Simulation summary

Ti2VGaC in P4/mmm by r2SCAN meta-GGA → N(EF) 0.26 per eV per atom
Li2MnV(PO4)2F2 in P-1 by r2SCAN+U → electron DOS mass mde 20 m₀, effective density of states in the conduction band at 300 K 2.3e+21 per cm³, energy distance to the next-lowest conduction band with the same spin orientation 0.65 eV, effective hole mass 5.0 m₀, valence band DOS mass 6.1 m₀, valence band effective density of states Nv at 300 K 3.8e+20 per cm³